Computed values

compound	space group	case	theory	remark	result	measured
As<sub>2</sub>Pd<sub>8</sub>Sn	#2	-	DFT-r2SCAN	-	lattice constant a 4.801 Å; lattice constant b 5.714 Å; lattice constant c 7.266 Å	-
Mg8AuAl2	Immm	neutral Au vacancy, 44-atom cell, from the pure elements	r2SCAN-L	doubtful: it includes the strain energy of another functional's geometry	defect formation energy 2.00 eV	-
C<sub>2</sub>Ge<sub>2</sub>SiSn	#1	-	DFT-r2SCAN	-	volume 16.2 Å³/atom	-
Mo<sub>2</sub>S<sub>7</sub>Se<sub>3</sub>W<sub>3</sub>	#8	substitutional phosphorus impurity at the sulfur site (P<sub>S</sub>) (site 5 of 7), substituted fraction x = 1/14	r2SCAN+D3(BJ)	-	calculated widest gap near the Fermi level 0.776 eV; calculated gap between filled and empty levels 0.000 eV	-
TiW4	I4/m	(110) surface, 10.0 Å film	MS-PBEl	doubtful: it includes the strain energy of another functional's geometry	surface energy 3.99 J/m2	-
Mg5Rh6Bi	Cmmm	(010) surface, 19.8 Å film	HISS	-	work function 4.22 eV	-
CaLaMg<sub>2</sub>	#225	substitutional titanium impurity at the calcium site (Ti<sub>Ca</sub>), substituted fraction x = 1/8	DFT-HSE06	-	substitution energy 0.92 eV	-
AsBiNa<sub>2</sub>Rb<sub>4</sub>	#12	-	DFT-r2SCAN	-	mean electron mass 0.11 m_e	-
Au<sub>4</sub>Mg<sub>3</sub>Pd<sub>2</sub>Zn<sub>3</sub>	#44	-	SevenNet-0 (machine-learned potential)	doubtful: it relaxed to a cell whose proportions differ from the given one's by over 8%	energy of formation -0.51 eV/atom	-
Mo<sub>3</sub>S<sub>10</sub>W<sub>2</sub>	#8	two-dimensional (2D) nanosheet, 1 monolayer	N12	doubtful: it includes the strain energy of another functional's geometry	energy of formation -0.88 eV/atom	-
Cu3Si2	R-3m	(10-11) surface, 9.3 Å film	DFT-r2SCAN	-	surface energy 1.19 J/m2	-
Bi<sub>2</sub>ClEuO<sub>4</sub>	#123	substitutional selenium impurity at the chlorine site (Se<sub>Cl</sub>), substituted fraction x = 1/4	DFT-PBEsol	-	density of states within about 0.4 eV of the Fermi level 0.706 states/eV per atom; spin polarisation near the Fermi level 87.66 %; net spin moment of the cell 23.01 μB; largest spin moment on one atom 6.017 μB	-
CaSiO3	Cmcm	-	MACE-MPA-0 (machine-learned potential)	-	shear modulus (Hill average) 132.0 GPa; Young's modulus (Hill average) 320.5 GPa; Poisson's ratio (Hill average) 0.214; longitudinal speed of sound in a polycrystal 9.542 km/s; transverse speed of sound in a polycrystal 5.755 km/s; elastic Debye temperature 888.9 K	CaSiO3 (wollastonite, P-1): longitudinal speed of sound 7.48 km/s, transverse speed of sound 4.26 km/s, Debye temperature 594 K (from elastic constants)
F<sub>6</sub>SrZn<sub>2</sub>(010)	#12	slab thickness = 6.0 Å	r2SCAN+SOC	-	surface energy 0.52 J/m2	-
CaPd<sub>2</sub>Sn(001)	#59	slab thickness = 10.6 Å	DFT-r2SCAN	-	mean distance to the nearest neighbour 2.759 Å; distance between the film's outermost nuclei 8.618 Å; shortest distance between two atoms 2.711 Å	-
LiSr3IrO6	R-3c	Ni substituting for Ir, 1 in 4	DFT-PBEsol	doubtful	density of states within about 0.4 eV of the Fermi level 0.311 states/eV per atom; spin polarisation near the Fermi level -24.89 %; net spin moment of the cell 2.78 μB; largest spin moment on one atom 0.967 μB	-
Fe<sub>8</sub>PtTi<sub>3</sub>	#156	neutral titanium vacancy (V<sub>Ti</sub>) (next to 12 Fe, 3 Pt and 1 Ti), vs. pure elements, 36 atoms/cell	SevenNet-0 (machine-learned potential)	-	defect formation energy 3.01 eV	-
LaO<sub>7</sub>Ti<sub>3</sub>	#11	substitutional nitrogen impurity at the oxygen site (N<sub>O</sub>) (site 5 of 7), substituted fraction x = 1/28	DFT-HSE06	doubtful: the cell isn't fully relaxed	substitution energy 2.57 eV	-
GeP	#160	-	r2SCAN+D3(BJ)	-	energy of formation -0.01 eV/atom	GeP (C2/m): formation enthalpy -21 kJ/mol (298.15 K)
Al<sub>3</sub>N<sub>4</sub>Ti(100)	#139	slab thickness = 8.2 Å	TM	doubtful: it includes the strain energy of another functional's geometry	surface energy 1.64 J/m2	-
Nb2IrCo3	P63/mmc	(10-10) surface, 12.3 Å film	SG4	-	density of states within about 0.2 eV of the Fermi level 1.288 states/eV per atom	-
PtNi2Si3	R3m	-	v2-sregTM	-	density of states within about 0.4 eV of the Fermi level 0.413 states/eV per atom	-
Al<sub>2</sub>Ni<sub>3</sub>Sr	#191	substitutional germanium impurity at the aluminum site (Ge<sub>Al</sub>), substituted fraction x = 1/12	DFT-PBEsol	-	substitution energy -0.23 eV	-
LiNi2Si	Fm-3m	-	HISS	-	density of states within about 0.2 eV of the Fermi level 0.376 states/eV per atom; mean Fermi velocity 7.924 10⁵ m/s	-